| Crystal | Case | Theory | Remark | Result |
|---|---|---|---|---|
| reaction Mo(PhEt)2* → Mo(cyclo[C(CHCH3)CHCHCHCHCH])(PhEt)* + H* on Mo(110) precovered with 0.6 PhEt per nm² | 1.75 nm² cell, PhEt: ethylbenzene | harmonic transition-state theory on r²SCAN+rVV10//rev-vdW-DF2 | the same calculation in rev-vdW-DF2 missed its lab check on clean surfaces' barriers; may be too fast, as any rise to the separated fragments isn't counted | log10(k_1/s⁻¹), forward step, T = 200 °C 10.5; log10(k_1/s⁻¹), forward step, T = 300 °C 11.0; log10(k_1/s⁻¹), forward step, T = 400 °C 11.4 |
| the reaction Rh(hfac)(CO)2* → Rh(CF3C(O)CC(CF3)O)(CO)2* + H* on Rh(211) precovered with 11.2 B per nm² | 1.78 nm² cell, hfac: hexafluoroacetylacetonate | harmonic transition-state theory on optB88-vdW//rev-vdW-DF2 | the same calculation in rev-vdW-DF2 missed its lab check on clean surfaces' barriers; the surface itself rearranges; may be too fast, as any rise to the separated fragments isn't counted | log10(k_1/s⁻¹), forward step, T = 200 °C 1.6; log10(k_1/s⁻¹), forward step, T = 300 °C 3.5; log10(k_1/s⁻¹), forward step, T = 400 °C 4.9; log10 of the reactive sticking coefficient at 300 °C 0.0 |
| reaction Ru(Me-amd)2(CO)2* + O* → Ru(Me-amd)(CO)2* + CH3NC(CH3)(O)NCH3* on Ru(0001) | Me-amd: N,N'-dimethylacetamidinate | harmonic transition-state theory on rev-vdW-DF2 | this method missed its lab check on barriers; the saddle is only one stage's, and another may be higher; the barrier may be far too high, as the path may not begin at the reactant's lowest pose; DFT didn't follow the whole path | log10 of the site-normalized forward rate constant in s⁻¹ at unit coverages, 200 °C -12.0; log10 of the site-normalized forward rate constant in s⁻¹ at unit coverages, 300 °C -7.7; log10 of the site-normalized forward rate constant in s⁻¹ at unit coverages, 400 °C -4.6 |
| reaction Ir(EtCp)(chd)* → Ir(EtCp)* + chd* on Ir(211) precovered with 1.6 (EtCp) per nm² | 1.82 nm² cell, chd: 1,3-cyclohexadiene | harmonic transition-state theory on rev-vdW-DF2 | this method missed its lab check on clean surfaces' barriers; an adsorbate's ring lies on the surface, and has nearly left its metal; may be too fast, as any rise to the separated fragments isn't counted | log10(k_1/s⁻¹), forward step, T = 200 °C 5.5; log10(k_1/s⁻¹), forward step, T = 300 °C 7.0; log10(k_1/s⁻¹), forward step, T = 400 °C 8.0 |